## alpha-Al2O3 in R-3c, Bi on Al's site, charge +2, no free-carrier scattering, 1e20 defects/cm³, averaged over directions
r2SCAN + T-matrix and Boltzmann transport results
remark: this method missed its lab check on dopants that give free carriers; the defect's scattering is probably a little low; may not be converged in the phonon mesh
phononic thermal conductivity kph at 200 K: 36.5 W/(m K)
phononic thermal conductivity kph at 400 K: 19.2 W/(m K)
phononic thermal conductivity kph at 600 K: 13.6 W/(m K)